Simulation summary

Formula	Symmetry	System	Functional	Remark	Result	experimental value
ZnTe	P6₄22	(10-10) biaxial strain, ε = -3%	AM05	-	directionally averaged hole effective mass (harmonic mean) 0.088 mₑ; strain energy 15.25 meV/atom; mean in-plane stress σ_∥ (positive = tensile) -3.335 GPa	unstrained ZnTe (zincblende, F-43m): hole mass = 0.65 m_e (300 K)
CTe2	Pbcn	at 0.5 GPa	GLLB-SC	-	directionally averaged hole effective mass (harmonic mean) 0.372 mₑ	-
K₄OBr₂	I4/mmm	+1% uniaxial strain parallel to [110]	vdW-DF-cx	doubtful	directionally averaged hole effective mass (harmonic mean) 1.513 mₑ	-
SrLa₂HfO₆	R-3	-	PBEsol	-	directionally averaged hole effective mass (harmonic mean) 1.678 mₑ; Voigt–Reuss–Hill shear modulus 52.67 GPa; polycrystalline Young's modulus (Hill) 134.3 GPa; C11 217.1 GPa; C12 98.77 GPa	-
LiSb3O4F2	Amm2	-	r2SCAN+D4	doubtful	directionally averaged hole effective mass (harmonic mean) 1.332 mₑ	-
Rb₂ZnSnTe₄	I-42m	-0.5% uniaxial strain parallel to [001]	PBEsol	-	directionally averaged hole effective mass (harmonic mean) 0.650 mₑ; strain energy 0.145 meV/atom; uniaxial stress σ (positive in tension) -0.228 GPa	-
Pb₆STe₅	C2/m	(010) biaxial strain, ε = -1%	PBEsol	-	directionally averaged hole effective mass (harmonic mean) 0.099 mₑ; strain energy 1.955 meV/atom; mean in-plane stress σ_∥ (positive = tensile) -0.937 GPa	-
GaAl₅SbAs₅	Pmm2	applied [100]–[010] shear of +1.5%	r2SCAN+rVV10	-	directionally averaged hole effective mass (harmonic mean) 0.278 mₑ	-
Sr2PbSb2	Cmc21	-	PBEsol	doubtful: the gap is so narrow that the bands may be inverted	directionally averaged hole effective mass (harmonic mean) 0.283 mₑ	-
ordered Hf₀.₇₅Zr₀.₂₅S₁.₇₅Se₀.₂₅	P3m1	-	TASK	-	directionally averaged hole effective mass (harmonic mean) 0.370 mₑ	-
SrPbH2O2ClBr	P3m1	+1.6% uniaxial strain along [11-20], other dimensions held	MS1	-	directionally averaged hole effective mass (harmonic mean) 1.831 mₑ; strain energy 0.665 meV/atom; uniaxial stress σ (positive in tension) 0.941 GPa	-
C₆H₆In₂Cl₂Se₄	P-1	under 1 GPa	r2SCAN+D4	doubtful	directionally averaged hole effective mass (harmonic mean) 3.022 mₑ	-
Ca3Al2S5Se	R3	-	r2SCAN	doubtful	directionally averaged hole effective mass (harmonic mean) 7.513 mₑ	-
RbK₂Cu₃P₂	R-3m	+0.75% uniaxial strain parallel to [11-20]	PBEsol	-	directionally averaged hole effective mass (harmonic mean) 0.750 mₑ; strain energy 0.127 meV/atom; uniaxial stress σ (positive in tension) 0.235 GPa	-
ordered Sn₀.₅Si₀.₅S₀.₅Se₁.₅	P2₁/m	-	rev-vdW-DF2	-	directionally averaged hole effective mass (harmonic mean) 0.440 mₑ	-
Zr2Pd2InP	I-42d	-	r2SCAN	doubtful	directionally averaged hole effective mass (harmonic mean) 0.665 mₑ	-
Rb₂SrSn₂S₄	C2/m	-	WC	-	directionally averaged hole effective mass (harmonic mean) 0.597 mₑ	-
C₄Cl₃CoO₄Ge	R3	-	rev-vdW-DF2	doubtful	directionally averaged hole effective mass (harmonic mean) 8.264 mₑ	-
NaLi₅S₆	R32	-	r2SCAN	-	directionally averaged hole effective mass (harmonic mean) 0.761 mₑ	-
rhombohedral LaGaO₃	-	-	mBJ	doubtful	directionally averaged hole effective mass (harmonic mean) 1.484 mₑ	-
Hf₂TiSiO₈	P2/m	under 9 GPa	optB88-vdW	-	directionally averaged hole effective mass (harmonic mean) 1.804 mₑ	-
SrVAsO₆	P312	-	PBEsol	doubtful	directionally averaged hole effective mass (harmonic mean) 5.633 mₑ	-
SrPtCl₆	R-3m	-	rVV10	doubtful	directionally averaged hole effective mass (harmonic mean) 1.584 mₑ	-
β-tetrathiafulvalene (C₆H₄S₄)	-	under 4.5 GPa	rVV10	doubtful: the cell isn't fully relaxed	directionally averaged hole effective mass (harmonic mean) 1.600 mₑ	-